Simulation summary

We ran transition-state theory with Eckart tunneling on PBE0-D3(BJ)//ωB97X-D3(BJ) on the oxidative-addition pathway from Ir(acac)(CO)2 + GeH4 to IrH(GeH3)(acac)(CO)2 in the gas phase (acac: acetylacetonate) (remark: the same calculation in ωB97M-V missed its lab check on rates; may be far slower at low pressure) and found that its log10 of the bimolecular rate constant in cm³/(molecule·s) at 100 °C (high-pressure limit) is -22.8, its log10 of the bimolecular rate constant in cm³/(molecule·s) at 200 °C (high-pressure limit) is -20.8, its log10 of the bimolecular rate constant in cm³/(molecule·s) at 300 °C (high-pressure limit) is -19.5 and its log10 of the bimolecular rate constant in cm³/(molecule·s) at 400 °C (high-pressure limit) is -18.5.